Simulation summary

compound  system  method  remark  separation between the rhodium atom and each of its 4 nearest carbon atoms [Å]  longitudinal force constant Φ_L(Rh–C) for the 4 C atoms nearest to Rh [eV/Å²]
beta-carborundum  Rh on the Si site, charge state +1  HSE06 hybrid DFT  from a small supercell, whose images affect the defect strongly  1.96  10.4